Computed values

## Ba4Cu [No. 64]
r²SCAN results
ρ_calc: 3.67 g/cm^3
cohesive energy Ec: 2.40 eV atom⁻¹
DOS(EF): 0.82 per eV per atom

## La8InAl7O24 [No. 221]
HSE06 results
atomic volume: 11 Å³/atom